Computed values

AgRhTe4 (space group P21/c), (010) surface by RPBE (remark: on (010), next to Rh and Te) => RPBE dissociative adsorption energy of O2 (adjacent fragments) -0.47 eV